PET-MAD-S 1.6 (machine-learned potential) gives a Ge substitutional on C (Ge_C) in Ti4InSiC2 (space group P-6m2) (1 of 8 replaced) a substitution energy of 3.59 eV.
r2SCAN meta-GGA gives an Ir substitutional on Ta (Ir_Ta) in M'-yttrium tantalate (space group P2/c) (1 of 4 replaced) a substitution energy of 9.41 eV.
BLYP predicts that a La substitutional on Y (La_Y) in YFeC (space group P4_2/mmc) (1 of 8 replaced) (remark: doubtful: it includes the strain energy of another functional's geometry) has a substitution energy of 0.71 eV.
rVV10 predicts that a Sn substitutional on Sb (Sn_Sb) (site 2 of 3) in BiSb3Se4Te2 (space group P1) (1 of 9 replaced) has a substitution energy of -0.19 eV.
rVV10 predicts that an Al substitutional on Ga (Al_Ga) (site 3 of 7) in ordered In0.125Ga0.875Te0.375Se0.625 (space group P3m1) (1 of 21 replaced) has a substitution energy of -0.14 eV.
DFT (PBEsol) predicts that a Zr substitutional on Ti (Zr_Ti) (3-fold site) in Ti8SiC3 (space group R-3m) (1 of 16 replaced) has a substitution energy of -0.39 eV.
r2SCAN meta-GGA predicts that Y substituting for Pd in delafossite PdCoO2 (space group R-3m) (1 in 7) has a substitution energy of -3.99 eV.
r2SCAN meta-GGA gives Ga substituting for B (7-fold site) in FeB4 (space group P63/mmc) (1 in 32) (remark: doubtful) a substitution energy of 2.49 eV.